First-principles data

| formula | symmetry | system | theory | remark | result |
|---|---|---|---|---|---|
| ordered Ca0.5Sr0.5TiO3 | No. 38 | under biaxial strain of -3% in the (001) plane | rigid-ion Morse (force field) | doubtful | E_strained − E_unstrained 25.39 meV per atom; mean in-plane stress (negative in compression) -12.11 GPa |
| IrPt2 | No. 71 | under biaxial strain of +3% in the (001) plane | PET-OMAD-S (machine-learned potential) | - | E_strained − E_unstrained 39.15 meV per atom; mean in-plane stress (negative in compression) 14.11 GPa |
| AsB2Sb | No. 156 | under biaxial strain of -1.6% in the (0001) plane | DFT (PBEsol) | - | E_strained − E_unstrained 8.310 meV per atom; mean in-plane stress (negative in compression) -5.400 GPa |
| MgZnSc4O8 | F-43m | +2.4% uniaxial strain along [001] | rigid-ion Morse (force field) | - | E_strained − E_unstrained 3.466 meV per atom; uniaxial stress σ (positive in tension) 3.996 GPa |
| antifluorite Li2O | - | under biaxial strain of +1.6% in the (111) plane | DFT (PBEsol) | - | E_strained − E_unstrained 1.746 meV per atom; mean in-plane stress (negative in compression) 2.719 GPa |
| HfSi8V3 | No. 38 | ε_[001] = +1.5%, uniaxial | PET-OMat-S (machine-learned potential) | - | E_strained − E_unstrained 1.516 meV per atom; uniaxial stress σ (positive in tension) 2.271 GPa |
| InAlSb2 | P3m1 | -1% biaxial strain in the (0001) plane | RPBE | - | E_strained − E_unstrained 2.054 meV per atom; mean in-plane stress (negative in compression) -0.966 GPa |
| InO4P | No. 62 | ε_[010] = -2.4%, uniaxial | DFT (PBEsol) | - | E_strained − E_unstrained 3.217 meV per atom; uniaxial stress σ (positive in tension) -3.154 GPa |
| ordered InGa0.5Al0.5O3 | No. 187 | ε_[0001] = -0.8%, uniaxial | MACE-MPA-0+D3(BJ) (machine-learned potential) | - | E_strained − E_unstrained 0.480 meV per atom; uniaxial stress σ (positive in tension) -1.686 GPa |
| 2H-WSe2 | P63/mmc | +0.8% biaxial strain in the (0001) plane | GFN1-xTB (tight binding) | - | E_strained − E_unstrained 1.516 meV per atom; mean in-plane stress (negative in compression) 1.570 GPa |
| NiAs-type CrTe | No. 194 | ε_[11-20] = +1%, uniaxial | MACE-MPA-0 (machine-learned potential) | - | E_strained − E_unstrained 0.411 meV per atom; uniaxial stress σ (positive in tension) 0.567 GPa |
| Cu2O4Zn | No. 88 | under biaxial strain of -1% in the (110) plane | DFT (PBEsol) | - | E_strained − E_unstrained 1.102 meV per atom; mean in-plane stress (negative in compression) -1.640 GPa |
| ordered Bi2S1.5Te1.5 | - | isolated sheet, +2.4% in-plane biaxial strain | MACE-MPA-0 (machine-learned potential) | - | E_strained − E_unstrained 7.419 meV per atom; avg. in-plane σ2D (tension > 0) 1.527 N/m |
| AlBiPd4Y4 | No. 83 | ε_[100] = -3%, uniaxial | DFT (PBE) | doubtful | E_strained − E_unstrained 5.289 meV per atom |
| MgZnO2 | R-3m | +2% biaxial strain in the (0001) plane | CHGNet 0.3.0 (machine-learned potential) | - | E_strained − E_unstrained 6.723 meV per atom; mean in-plane stress (negative in compression) 5.133 GPa |
| CrFeO3 | No. 161 | under biaxial strain of +2% in the (0001) plane | SevenNet-0 (machine-learned potential) | - | E_strained − E_unstrained 6.679 meV per atom; mean in-plane stress (negative in compression) 5.116 GPa |
| ordered In0.5Ga0.5P | No. 156 | ε_[11-20] = +2%, uniaxial | GFN1-xTB (tight binding) | - | E_strained − E_unstrained 2.519 meV per atom; uniaxial stress σ (positive in tension) 1.690 GPa |
| HfSSe | No. 12 | [010]–[100] shear strain: +3.6% | PET-OMat-S+D3(BJ) (machine-learned potential) | - | E_strained − E_unstrained 1.740 meV per atom; stress in shear 0.665 GPa |
| SnGeSi2O8 | P1 | +1% biaxial strain in the (001) plane, other dimensions held | rigid-ion Morse (force field) | - | E_strained − E_unstrained 0.219 meV per atom; mean in-plane stress (negative in compression) 0.225 GPa |
| anatase-type O2Zr | - | +3% uniaxial deformation along [001], cell otherwise fixed | PET-OMat-S+D3(BJ) (machine-learned potential) | - | E_strained − E_unstrained 8.442 meV per atom; uniaxial stress σ (positive in tension) 6.162 GPa |
| ordered Sn1.5Si1.5N4 | No. 6 | under biaxial strain of +1.2% in the (010) plane | PET-OMat-S (machine-learned potential) | - | E_strained − E_unstrained 4.042 meV per atom; mean in-plane stress (negative in compression) 3.924 GPa |
| orthorhombic perovskite BaO3Ti | - | under biaxial strain of -1% in the (001) plane | rigid-ion Morse (force field) | doubtful | E_strained − E_unstrained 2.833 meV per atom; mean in-plane stress (negative in compression) -3.615 GPa |
| ordered Ge0.25Si0.75O2 | No. 5 | ε_[010] = -1.2%, uniaxial | rigid-ion Morse (force field) | - | E_strained − E_unstrained 0.248 meV per atom; uniaxial stress σ (positive in tension) -0.484 GPa |
| CoWP | Pnma | +2.4% biaxial strain in the (001) plane | PET-OMat-S (machine-learned potential) | - | E_strained − E_unstrained 18.15 meV per atom; mean in-plane stress (negative in compression) 9.619 GPa |